r²SCAN predicts that Te_{S} (5-fold site) in scandium sulfide (Sc3S4) in P-1 (1 out of 16) has an electronic density of states near the Fermi level (within about 0.4 eV) of 0.321 states/eV per atom.
HSE06 predicts that Al2InGa3As2Sb4 in C2 has an electronic density of states near the Fermi level (within about 0.4 eV) of 0.322 states/eV per atom.
PBEsol predicts that neutral V_{Se} (next to 1 Sn and 2 Ta) in a sheet of tantalum tin selenide (TaSn2Se6) (27-atom supercell) has an electronic density of states near the Fermi level (within about 0.4 eV) of 0.315 states/eV per atom.
r²SCAN predicts that BaMg6Ag4 intermetallic in P-6m2 has an electronic density of states near the Fermi level (within about 0.4 eV) of 0.515 states/eV per atom.
HSE06 gives a neutral Ru-on-Pd antisite in ZrRuPdGa in I-4m2 (32-atom cell) an electronic density of states near the Fermi level (within about 0.4 eV) of 0.275 states/eV per atom.
PBEsol predicts that LaAg2CdIn intermetallic in P4/mmm has an electronic density of states near the Fermi level (within about 0.4 eV) of 0.689 states/eV per atom.
r²SCAN gives Hf2V3Pt intermetallic in R-3m an electronic density of states near the Fermi level (within about 0.4 eV) of 0.794 states/eV per atom.
r²SCAN gives neutral Zn_{Bi} in Sc6ZnBi2 intermetallic in P-62m (27-atom supercell) an electronic density of states near the Fermi level (within about 0.4 eV) of 1.242 states/eV per atom.
r2SCAN+SOC predicts that AgCuAl3 intermetallic in P-3m1 has an electronic density of states near the Fermi level (within about 0.4 eV) of 0.258 states/eV per atom.
LDA gives In substituting for Au (next to 6 Al and 4 Au) in Au3Al2 in Pnma (1 in 24) an electronic density of states near the Fermi level (within about 0.4 eV) of 0.238 states/eV per atom.
r²SCAN predicts that MgHfRh4Zn2 intermetallic in P4/mmm has an electronic density of states near the Fermi level (within about 0.4 eV) of 0.371 states/eV per atom.
rev-vdW-DF2 gives tungsten telluride (WTe3) in P2_1/m an electronic density of states near the Fermi level (within about 0.4 eV) of 0.432 states/eV per atom.
r2SCAN+SOC predicts that neutral V_{C} (next to 3 Hf and 3 Zr) in Hf3ZrC2Sn2 in P3m1 (32-atom supercell) has an electronic density of states near the Fermi level (within about 0.4 eV) of 0.410 states/eV per atom.
PBEsol predicts that Sr_{Ba} in barium zirconium iron oxide (Ba2ZrFeO6) in Fm-3m (1 out of 6) has an electronic density of states near the Fermi level (within about 0.4 eV) of 0.318 states/eV per atom, a spin polarization near the Fermi level of -96.48 %, a net spin magnetisation per cell of 6 μB and a maximum spin magnetic moment on a single atom of 1.615 μB.
r2SCAN+SOC predicts that Be12Nb17V intermetallic in P4/m has an electronic density of states near the Fermi level (within about 0.4 eV) of 0.911 states/eV per atom.
vdW-DF2 predicts that a neutral Zn vacancy (site 2 of 3) in Zr4NbZn5 in P4/mmm (40-atom cell) has an electronic density of states near the Fermi level (within about 0.4 eV) of 0.667 states/eV per atom.